Calculated properties

HSE12 run on Pb2AgClBr4 (#12), (100) slab, 11.9 Å thick finished: theoretical band gap = 3.37 eV
DFT (PBEsol) run on KNa2VSe4, (100) film, about 11 Å thick (on the ordered crystal's own axes) finished: theoretical band gap = 0.93 eV
PBEsol+DMFT run on Zn2TiMg (#225), (110) slab, 4.5 Å thick finished: theoretical band gap = 0.00 eV
HSE06 hybrid DFT run on Nb3TiC2As2 (#156), (11-20) slab, 8.2 Å thick finished: theoretical band gap = 0.00 eV